formula	symmetry	system	theory	mean Fermi velocity v$_{F}$ [×10⁵ m/s]
Lu$_{2}$Ni$_{12}$P$_{7}$	P$\bar{6}$	crystal structure from r2SCAN	hybrid DFT (HSE06)	3.43